GaEt3 adsorbed on amorphous SiO2 with 4.1 Si-CH3 per nm², coverage 0.69 per nm², intact by RPBE-D3//r2SCAN+rVV10 (remark: not checked against measurements; one small patch, and a learned potential made the glass) -> adsorption energy (negative if bound) -0.69 eV